Calculated properties

1. In2GaPAs2 in I-4m2, no. 119: PET-MAD-S 1.6 (machine-learned potential) Voigt–Reuss–Hill shear modulus 31.11 GPa, E_Hill 79.63 GPa, stiffness matrix element C11 107.3 GPa, stiffness matrix element C12 25.21 GPa, stiffness matrix element C13 47.31 GPa, stiffness matrix element C33 88.79 GPa
2. TaHfSe4 in C2/m, no. 12, -2% isotropic strain within the (001) plane: PBE+D3(BJ) lattice parameter a 13.38 Å, b-axis lattice constant 3.488 Å, cell length c 6.224 Å, D_calc 8.586 g/cm^3, mean nearest-neighbour (NN) spacing 2.606 Å, smallest first-neighbour distance of hafnium 2.636 Å
3. Si2As3PO14 in P1, +1% biaxial strain in the (001) plane: HSE06@PBE calculated band-gap energy 4.57 eV
4. CuZnO2 in P4mm, no. 99: rev-vdW-DF2 atomic volume 12.6 Å³ per atom
5. beta-LiAl in Fd-3m: PBEsol D_calc 1.793 g/cm^3, mean nearest-neighbour (NN) spacing 2.733 Å, lattice parameter a 6.311 Å, mean bond length between the Al site and its 8 nearest neighbours 2.733 Å; vs observed: density 1.725 g/cm³ (δ, cubic), a = 6.376 Å (NaTl type, 300 K)
6. AlCuBr4 in Cmmm, no. 65: PBE+D3(BJ) heat of formation -0.90 eV/atom
7. ordered W0.25Mo0.75S2 in Imm2, no. 44: PET-OMat-S+D3(BJ) (machine-learned potential) minimum optical phonon frequency ω_min at the Γ point (imaginary modes negative) 26.16 cm-1
8. TiSnSrBaO6 in Pmmm, no. 47, +1% [001] uniaxial strain: PBEsol atomic volume 13.1 Å³ per atom